DFT results

With HSE06, we obtain for a Zn-on-In antisite defect in IGZO (P2/m) (Ga and Zn ordered in rows, charge 0, spin 1/2, on the In site with 6 O at a mean 2.19 Å, about C2h symmetry, nucleus: Zn with 4 O at 1.97 to 2.00 Å, 2.0 Å from the atom with the most spin, mean of 4 alike) (remark: the isotropic part lacks core polarization) a ⁶⁷Zn A-tensor principal value closest to zero of -7.02 MHz, an intermediate-magnitude principal value of the ⁶⁷Zn hyperfine tensor of -10.5 MHz and a ⁶⁷Zn HFC tensor eigenvalue of greatest magnitude of -11.3 MHz.